HSE run on ordered Ga0.25Al0.75P in P-43m, No. 215, iron replacing gallium, ordered alloy finished: distance from the Fe atom to its nearest neighbour, P (charge 0) = 2.37 Å, displacement of the Fe atom from the lattice site (charge 0) = 0.00 Å, distance from the Fe atom to its nearest neighbour, P (charge -1) = 2.39 Å, displacement of the Fe atom from the lattice site (charge -1) = 0.00 Å